With r2SCAN+rVV10, we obtain for a (10-10) slab of scandium cadmium telluride Sc6CdTe2 (#189) a γ_surf of 1.09 J/m2. With r2SCAN+rVV10, we obtain for Li4Zr3O8 (C2/m) a ρ of 4.31 g/cm³, an E_compound − E_competing phases of 150 meV/atom and a cohesion energy of 6.15 eV atom⁻¹. Calculations on the (101) surface of ZrIn (P4/mmm) (slab: large) with r2SCAN yield a r²SCAN adsorption energy of F of -2.33 eV. Calculations on a (110) slab of zirconium nitride Zr2N (#136) with PBEsol yield a γ_surf of 2.24 J/m2. With the study of a defect (r2SCAN, against HSE06's band edges), we obtain for interstitial Na in Ba7SrTi8O24 (I4mm) a defect formation energy at mid-gap under the most favorable growth conditions of 0.98 eV and an interstitial formation energy at mid-gap (elemental reference) of 0.98 eV. Calculations on a (0001) slab of cesium silver indium fluoride Cs2AgIn3F12 (#166) with band alignment in G0W0 (on r2SCAN's bands) (remark: the crystal distorts in a learned potential) yield an IP (G0W0, most stable surface) of 7.76 eV and an electron affinity χ at the G_0W_0 level of 1.95 eV. With r2SCAN, we obtain for Zr8N5 (P-4m2) a ρ of 6.82 g/cm³, an E_compound − E_competing phases of 31 meV/atom, a cohesion energy of 6.87 eV atom⁻¹ and a N(EF) of 0.44 per eV per atom. With r2SCAN+rVV10, we obtain for Cd7 Co1 Cu16 S16 Sn8 Te16 (#42) a modulus of rigidity (G) of 22 GPa and a Young's modulus E of 58 GPa. Calculations on a (100) slab of intermetallic MgZr2Ga2 (#127) with r2SCAN yield a γ_surf of 1.66 J/m2. With PBEsol, we obtain for a neutral O vacancy in CaCu3Ru4O12 (Im-3) a net magnetic moment of the vacancy supercell relative to the pristine supercell of 0.00 Bohr magnetons. With r2SCAN, we obtain for a (100) slab of tin iridium oxide SnIrO4 (#65) a molecular H2 adsorption energy (DFT, r2SCAN) of -0.12 eV. With r2SCANh, we obtain for the sodium barium tantalum oxide NaBa7Ta16O48 (#162) a formation enthalpy of -3.19 eV atom⁻¹. With r2SCAN+U, we obtain for C1 Ca12 Fe8 O48 Si3 Zr8 (#82) a formation enthalpy of -3.04 eV atom⁻¹. With r2SCAN, we obtain for KNaGeO3 (Pna21) a formation enthalpy of -1.94 eV atom⁻¹. Calculations on Br3 I4 Ta3 Te1 (#156) with HSE06+D3 yield a computed minimum direct band gap of 1.46 eV, a computed band gap with SOC of 1.37 eV, a ρ of 7.62 g/cm³ and an E_compound − E_competing phases of -8 meV/atom. Calculations on Au9Ge2O8(NO3) (P1) with TASK yield a computed difference between the minimum direct gap and the fundamental gap with the TASK functional of 0.00 eV.